The reaction C4H9S* + NH3 → BuSH + NH2* at a full inhibitor layer of butanethiol (bound by BuSH → C4H9S* + ½ H2; 5.7 per nm²) on bare Ru(0001) (1.57 nm² cell) was studied in RPBE//r²SCAN+rVV10 (remark: r2SCAN+rVV10 missed its lab check on layers' densities and losses), where its ΔE_r for forming the adsorbed products from the non-interacting reactants equals 2.03 eV, its reaction energy from the separated reactants to the separated products equals 0.19 eV and its energy required to desorb the gaseous product equals -1.84 eV.

Ba1 Pd1 in Cmcm (crystal structure from r2SCAN, cell edges a, c, b in order of increasing length) was studied in HSE06 (remark: this method found a gap on its coarse mesh, which may be false), where its ρ₀λ product along a (constant mean free path approximation) equals 157 ×10⁻¹⁶ Ω m², its b-axis ρ₀λ figure of merit in the constant-mean-free-path approximation equals 132 ×10⁻¹⁶ Ω m², its ρ₀λ product along c (constant mean free path approximation) equals 63.6 ×10⁻¹⁶ Ω m² and its product of bulk resistivity and electron mean free path ρ_0λ (constant λ, conductivity averaged over directions) equals 101 ×10⁻¹⁶ Ω m².